Q: What does HSE06 give for CdHgSe<sub>2</sub> (P3m1)?
A: The calculated smallest direct gap is 0.552 eV.

Q: What does r²SCAN0 give for SnGe<sub>2</sub>Si<sub>5</sub> (P-42m) (-1% uniaxial strain along [001])?
A: The calculated smallest direct gap is 1.322 eV.

Q: What does HSE06 give for Na2MgPbSe4 (I-4) (at 1 GPa)?
A: The calculated VBM–CBM gap is 2.00 eV.

Task: estimate the rSCAN result for CrB-type YGe (Cmcm) (-1.6% biaxial strain in the (001) plane).
Answer: V/N 22.2 A^3/atom